[r²SCAN] Co-doped Cu Σ5 (310)[001] symmetric tilt grain boundary (fcc), solute coverage of one atom per 0.81 nm² (remark: not checked against measurements): surface binding energy of the solute relative to a substitutional site in bulk Cu, negative for binding, at the most stable site on either fracture surface = 0.01 eV